According to r2SCAN, tetragonal Ba3O12Sc2SrTa2 (P42/mcm) has a heat of formation of -3.50 eV/atom.
According to HSE06, trigonal Al6O12Te (P-31c) has a calculated Eg (direct) of 5.06 eV, a calculated band gap with SOC of 5.06 eV, a mass density of 4.76 g/cc and a decomposition energy ΔEd (compound minus competing phases) of 54 meV per atom.
According to strained cells' stresses (r²SCAN), trigonal As2CuLuZn (P3m1) (temperature: 900, bands: hse06, carriers: electrons, doping: 19) has a longitudinal modulus M passed to AMSET of 144 GPa.
According to HSE06, Zn2Be3Si5N10 (Pc) has a calculated band gap of 6.23 eV.
At the Boltzmann equation in r²SCAN level, trigonal Al2GeO13SiSnTi2 (P3) (temperature: 300) shows a r²SCAN-calculated mean κph at 300 K of 11.7 W/m·K, a minimum principal component of κph(300 K) from the BTE at the r²SCAN level of 7.71 W/m·K, a r2SCAN Boltzmann-transport lattice thermal conductivity anisotropy (highest/lowest direction) at 300 K of 1.77, a mean ratio of phonon line width to phonon frequency at 300 K (DFT-BTE, r2SCAN) of 1.20 % and an off-diagonal share of the lattice thermal conductivity at 300 K from r2SCAN Boltzmann transport of 3.00 %.
According to r²SCAN+rVV10, monoclinic BaC2 (C2/m) has a magnetization M of 0.00 μ_B/atom.
According to r2SCAN, rhombohedral As3Ga3Ir4S6 (R3) has a magnetization M of 0.00 μ_B/atom.
At the phonons alone in PBEsol, with the spins held in order, at 300 K level, L12 Fe3Ge shows a phonon-limited electrical resistivity at 300 K of 23.71 μΩ-cm and an electronic mean free path ℓ (300 K, phonon scattering only) of 12.9 nm.